Computed values

| Crystal | Case | Theory | Remark | Result |
|---|---|---|---|---|
| α-cristobalite SiO2(101) surface with 4.9 single silanol groups/nm² | reaction O-In(NMe2)2* + H2O → O-In(NMe2)(OH)* + HNMe2 (co-reactant's ligand exchange; following O-H* + In(NMe2)3 → O-In(NMe2)2* + HNMe2; the grafted In is bonded to one O and one OH of the surface), in-plane supercell area of 1.63 nm² | HSE06-D3(BJ)//r2SCAN+rVV10 | the starting surface has a lower form | computed E_LUMO − E_HOMO of the thin slab before the step (surface states counted) 4.72 eV; pre-reaction HOMO level of the slab relative to E_vac -6.25 eV; vacuum-aligned lowest empty level of the slab before the surface reaction -1.54 eV; computed band gap E_g of the thin slab with surface states at the transition-state geometry 4.90 eV; computed electronic gap of the thin slab model with its surface states following the reaction and release of any volatile product 4.95 eV; highest occupied level of the slab relative to the vacuum level after the reaction and removal of any gaseous product -6.90 eV |
| Si0.5Ge0.5(100)-(2×1), with one H on each dimer atom | etch step (*Si)SiH3 → *SiH + SiH2(g) (SiH2 leaving; once the site has reacted with 2 H2), at the Si that starts bonded to H at 1.48, H at 1.49, H at 1.49 and Si at 2.35 Å, whose 1.48 Å bond breaks, whose 2.35 Å bond breaks, 1.22 nm² cell | r2SCAN+rVV10 | its k-points omit Γ, so the gap may be too wide; may include the relief of strain in an etched pit; one random arrangement of the alloy | computed E_LUMO − E_HOMO of the reacted thin slab (surface states counted, any gas product removed) 1.82 eV |
| Cl/NH-terminated β-Si3N4(0001) (6.0 Cl/nm², 6.0 NH/nm²) | etch step (*N)2SiCl2 + HCl(g) → (*N)SiCl3 + *NH (HCl breaking the Si-N back bond; once the site has reacted with 1 HCl; the site also has a dative bond to *NH2), simulation cell of 1.50 nm² | HSE06-D3(BJ)//r2SCAN+rVV10 | one edge is a state of the slab's back | computed thin-slab energy gap before the reaction step, taking surface states into account 4.86 eV; E_HOMO (slab, before reaction, vs. vacuum) -7.23 eV; LUMO level of the slab before the etch step (E_vac = 0) -2.37 eV |
| fluorinated α-Al2O3(0001) with 5.1 terminal and 5.1 bridging F per nm² | etch step *AlF2 + *O + HF(g) + HF(g) → *AlF2-F + *O-H + HF(g) (HF splitting its H-F bond over AlF2 and O, with a second HF as the proton's relay), simulation cell of 1.37 nm² | r2SCAN+rVV10 | - | computed thin-slab energy gap before the reaction step, taking surface states into account 6.53 eV |
| Si(110), with one H on each top Si atom | etch step I2(g) → I (on the site's neighbour I) + I (on the site's neighbour Si), with the surface's Si-Si (the named bond) parted (the first reaction of I2 near the Si-Si chain bond of (*Si)(*SiH)SiI2; once the site has reacted with 1 HI), 1.25 nm² cell | HSE06-D3(BJ)//r2SCAN+rVV10 | its k-points omit Γ, so the gap may be too wide | computed thin-slab energy gap before the reaction step, taking surface states into account 2.22 eV; E_HOMO (slab, before reaction, vs. vacuum) -5.85 eV; LUMO level of the slab before the etch step (E_vac = 0) -3.63 eV; computed energy gap E_g of the thin slab with its surface states at the transition state 1.71 eV; computed electronic gap of the thin slab model with surface-bound products, counting surface states 1.59 eV |
| a-Si2N2O with coverages of 1.7 nm⁻² for NH2, 3.4 nm⁻² for OH and 3.4 nm⁻² for NH | etch step (*N)(*O)2Si(NH2) + HF(g) + HF(g) → (*O)2SiF(NH2) + *NH + HF(g) (HF breaking the Si-N back bond, with a second HF as the proton's relay), at the silicon atom that originally has 1.63 and 1.64 Å Si-O bonds and 1.71 and 1.72 Å Si-N bonds, losing the 1.72 Å bond, 1.18 nm² per cell | HSE06-D3(BJ)//r2SCAN+rVV10 | its edge-sharing tetrahedra may be unusually reactive; one patch of a glass that a learned potential made; one site of one small amorphous model; the surface is metastable, as it has a lower form | computed E_LUMO − E_HOMO of the reacted thin slab (surface states counted, any gas product removed) 5.08 eV; highest occupied energy level of the slab relative to vacuum after the reaction step and removal of any gaseous product -6.11 eV; lowest unoccupied energy level of the slab relative to vacuum after the reaction step and removal of any gaseous product -1.03 eV |
| (111) surface of germanium with every outermost atom terminated by a single hydrogen atom | etch step (*Ge)2GeF2 + HF(g) + H2O(g) → (*Ge)GeF3 + *GeH + H2O(g) (HF breaking the Ge-Ge back bond, with H2O as the proton's relay; once the site has reacted with 1 HF), simulation cell of 1.25 nm² | HSE06-D3(BJ)//r2SCAN+rVV10 | its k-points omit Γ, so the gap may be too wide | computed thin-slab energy gap before the reaction step, taking surface states into account 1.89 eV; E_HOMO (slab, before reaction, vs. vacuum) -5.38 eV; LUMO level of the slab before the etch step (E_vac = 0) -3.49 eV; computed energy gap E_g of the thin slab with its surface states at the transition state 1.69 eV; computed E_LUMO − E_HOMO of the reacted thin slab (surface states counted, any gas product removed) 1.85 eV; highest occupied energy level of the slab relative to vacuum after the reaction step and removal of any gaseous product -5.64 eV |
| bare (111) surface of cubic bixbyite Y2O3 | etch step *YBr + HBr(g) → *YBr-Br + H (on 1 O) (HBr splitting its H-Br bond; once the site has reacted with 1 HBr), simulation cell of 1.94 nm² | r2SCAN+rVV10 | - | computed thin-slab energy gap before the reaction step, taking surface states into account 3.52 eV; computed electronic gap of the thin slab model with surface-bound products, counting surface states 3.16 eV |
| bare monoclinic HfO2(-111) | reaction SiH3* → SiH2* + H* (further dissociation; following SiH3(NiPr2) → SiH3* + NiPr2*; the grafted Si is bonded to one O of the surface), 1.31 nm² cell | HSE06-D3(BJ)//r2SCAN+rVV10 | - | computed E_LUMO − E_HOMO of the thin slab before the step (surface states counted) 3.64 eV; pre-reaction HOMO level of the slab relative to E_vac -5.26 eV; vacuum-aligned lowest empty level of the slab before the surface reaction -1.62 eV; computed band gap E_g of the thin slab with surface states at the transition-state geometry 3.61 eV; computed E_gap (thin slab, incl. surface states, products adsorbed) 3.47 eV |
| H-covered 4H-SiC(0001) | reaction Cl(g) + H* → HCl(g) (abstraction by a radical) at a surface Si atom, 0.98 nm² cell | r2SCAN+rVV10 | its k-points omit Γ, so the gap may be too wide | computed E_LUMO − E_HOMO of the thin slab before the step (surface states counted) 3.15 eV; computed electronic gap of the thin slab model with its surface states following the reaction and release of any volatile product 1.74 eV |
| bare InP(110) | reaction Te(C2H5)2(g) → TeC2H5* + C2H5* (dissociative adsorption; TeC2H5 goes to the In atom and C2H5 to the P atom) at two bonded surface atoms (bare In and bare P), in-plane supercell area of 1.47 nm² | HSE06-D3(BJ)//r2SCAN+rVV10 | its k-points omit Γ, so the gap may be too wide | computed E_LUMO − E_HOMO of the thin slab before the step (surface states counted) 2.37 eV; pre-reaction HOMO level of the slab relative to E_vac -5.83 eV; vacuum-aligned lowest empty level of the slab before the surface reaction -3.46 eV; computed band gap E_g of the thin slab with surface states at the transition-state geometry 1.99 eV; computed E_gap (thin slab, incl. surface states, products adsorbed) 2.06 eV |
| clean GaP(001)-2×4 with heterodimers | reaction H2O(g) → OH* + H* (dissociative adsorption; OH goes to the Ga atom and H to the P atom) at the two atoms of one dimer (bare Ga and bare P), in-plane supercell area of 2.36 nm² | r2SCAN+rVV10 | its k-points omit Γ, so the gap may be too wide | computed E_LUMO − E_HOMO of the thin slab before the step (surface states counted) 1.48 eV; computed band gap E_g of the thin slab with surface states at the transition-state geometry 1.48 eV; computed E_gap (thin slab, incl. surface states, products adsorbed) 1.44 eV |
| clean wurtzite ZnO(10-10) surface | etch step CF3I(g) → CF3 (on 1 O) + I (on 2 Zn) (CF3I breaking its C-I bond), simulation cell of 1.34 nm² | HSE06-D3(BJ)//r2SCAN+rVV10 | - | computed thin-slab energy gap before the reaction step, taking surface states into account 2.51 eV; E_HOMO (slab, before reaction, vs. vacuum) -6.72 eV; LUMO level of the slab before the etch step (E_vac = 0) -4.22 eV; computed energy gap E_g of the thin slab with its surface states at the transition state 1.88 eV; computed electronic gap of the thin slab model with surface-bound products, counting surface states 2.56 eV |
| bare hexagonal La2O3(0001) | etch step *OH + *OH → *O + H2O(g) (H2O forming from OH and a neighbouring OH; once the site has reacted with 2 HF), 1.20 nm² cell | r2SCAN+rVV10 | other bonds change too; the saddle covers only a later part of the step | computed energy gap E_g of the thin slab with its surface states at the transition state 4.34 eV |
| AlAs(110) slab, otherwise clean | reaction PH2* → PH* + H* (decomposition of an adsorbed fragment; the group's H moves to a surface Al atom that is two bonds from its site, and its P atom bonds to a surface As atom that is three or more bonds from its site) at two bonded surface atoms (Al-PH2 and As-H), in-plane supercell area of 1.36 nm² | r2SCAN+rVV10 | its k-points omit Γ, so the gap may be too wide | computed E_LUMO − E_HOMO of the thin slab before the step (surface states counted) 1.90 eV; computed E_gap (thin slab, incl. surface states, products adsorbed) 1.77 eV |
| H-covered diamond(111) | neutral P atom on C's site, 0.88 nm² cell | HSE06-D3(BJ)//r2SCAN+rVV10 | a carrier lies partly on the slab's underside; its k-points omit Γ, so the gap may be too wide | computed gap of the thin slab including surface states, with P in the top atomic layer 2.33 eV; top of the occupied states of the slab with P in the surface atomic layer, relative to vacuum -3.32 eV; lowest unoccupied level of the slab with P in the top atomic layer, relative to vacuum -0.98 eV; computed gap of the thin slab with its surface states (with P in the top atomic layer, without that site's H) 3.46 eV; highest occupied level of the slab (with P in the top atomic layer, without that site's H, relative to vacuum) -4.39 eV; lowest unoccupied level of the slab (with P in the top atomic layer, without that site's H, relative to vacuum) -0.92 eV |
| m-ZrO2(-111) surface, adsorbate-free | reaction SiH3(NiPr2) → SiH3* + NiPr2* (dissociative adsorption), in-plane supercell area of 1.33 nm² | r2SCAN+rVV10 | - | computed E_LUMO − E_HOMO of the thin slab before the step (surface states counted) 4.16 eV; computed band gap E_g of the thin slab with surface states at the transition-state geometry 2.35 eV; computed E_gap (thin slab, incl. surface states, products adsorbed) 3.18 eV |
| defective monolayer MoS2 (one top-layer V_S per 16 top S sites) | etch step CH3Cl(g) → CH3 (near the surface, with no covalent bond to it) + Cl (on 3 Mo) (CH3Cl breaking its C-Cl bond), simulation cell of 1.40 nm² | r2SCAN+rVV10 | its k-points omit Γ, so the gap may be too wide | computed thin-slab energy gap before the reaction step, taking surface states into account 1.22 eV; computed energy gap E_g of the thin slab with its surface states at the transition state 0.77 eV; computed electronic gap of the thin slab model with surface-bound products, counting surface states 0.48 eV |
| bare β-Ga2O3(010) | etch step CF3I(g) → CF3 (on 1 O) + I (on 2 Ga), with the surface's Ga-O formed, and Ga-O and Ga-O parted (CF3I breaking its C-I bond), 1.37 nm² cell | HSE06-D3(BJ)//r2SCAN+rVV10 | the surface is metastable, as it has a lower form | computed thin-slab energy gap before the reaction step, taking surface states into account 3.06 eV; E_HOMO (slab, before reaction, vs. vacuum) -7.21 eV; LUMO level of the slab before the etch step (E_vac = 0) -4.16 eV; computed electronic gap of the thin slab model with surface-bound products, counting surface states 3.08 eV |
| hydroxylated bixbyite In2O3(111) with 3.4 bridging OH nm⁻² | reaction O-H* + SiCl4 → O-SiCl3* + HCl (first ligand exchange), in-plane supercell area of 1.78 nm² | HSE06-D3(BJ)//r2SCAN+rVV10 | - | computed E_LUMO − E_HOMO of the thin slab before the step (surface states counted) 2.70 eV; pre-reaction HOMO level of the slab relative to E_vac -6.47 eV; vacuum-aligned lowest empty level of the slab before the surface reaction -3.77 eV; computed electronic gap of the thin slab model with its surface states following the reaction and release of any volatile product 2.72 eV; highest occupied level of the slab relative to the vacuum level after the reaction and removal of any gaseous product -6.85 eV; slab LUMO energy relative to vacuum after the reaction step (any gaseous product removed) -4.13 eV |
| bare AlAs(110) | reaction Te (adatom) + As (top layer) → Te (top layer) + As (adatom) (incorporation of an adatom), in-plane supercell area of 1.36 nm² | HSE06-D3(BJ)//r2SCAN+rVV10 | its k-points omit Γ, so the gap may be too wide | computed gap of the thin slab with its surface states (with Te as an adatom) 2.06 eV; highest occupied level of the slab (with Te as an adatom, relative to vacuum) -5.84 eV; lowest unoccupied level of the slab (with Te as an adatom, relative to vacuum) -3.78 eV; computed gap of the thin slab with its surface states (with Te in the top layer, and the As atom that it displaced as an adatom nearby) 1.86 eV; highest occupied level of the slab (with Te in the top layer, and the As atom that it displaced as an adatom nearby, relative to vacuum) -5.66 eV; lowest unoccupied level of the slab (with Te in the top layer, and the As atom that it displaced as an adatom nearby, relative to vacuum) -3.80 eV |
| h-BN monolayer | reaction H2O → OH* + H* (dissociative adsorption), in-plane supercell area of 1.35 nm² | HSE06-D3(BJ)//r2SCAN+rVV10 | - | computed E_LUMO − E_HOMO of the thin slab before the step (surface states counted) 6.08 eV; pre-reaction HOMO level of the slab relative to E_vac -7.01 eV; vacuum-aligned lowest empty level of the slab before the surface reaction -0.93 eV; computed band gap E_g of the thin slab with surface states at the transition-state geometry 5.70 eV; computed E_gap (thin slab, incl. surface states, products adsorbed) 5.43 eV |
| clean (110) facet of InAs | etch step CH3F(g) → CH3 (on 1 As) + F (on 1 In) (CH3F breaking its C-F bond), simulation cell of 1.57 nm² | HSE06-D3(BJ)//r2SCAN+rVV10 | its k-points omit Γ, so the gap may be too wide | computed thin-slab energy gap before the reaction step, taking surface states into account 1.99 eV; E_HOMO (slab, before reaction, vs. vacuum) -5.54 eV; LUMO level of the slab before the etch step (E_vac = 0) -3.55 eV; computed energy gap E_g of the thin slab with its surface states at the transition state 2.01 eV; computed electronic gap of the thin slab model with surface-bound products, counting surface states 2.00 eV |
| (001)-oriented silicon strained −3.0% in plane, with its 2×1 surface capped by hydrogen | neutral S atom on Si's site, in-plane supercell area of 2.22 nm² | HSE06-D3(BJ)//r2SCAN+rVV10 | a carrier lies partly on the slab's underside; includes a rearrangement of the surface; its k-points omit Γ, so the gap may be too wide | computed gap of the thin slab with its surface states (with S in the third atomic layer (under a dimer row)) 1.04 eV; highest occupied level of the slab (with S in the third atomic layer (under a dimer row), relative to vacuum) -4.81 eV; lowest unoccupied level of the slab (with S in the third atomic layer (under a dimer row), relative to vacuum) -3.78 eV |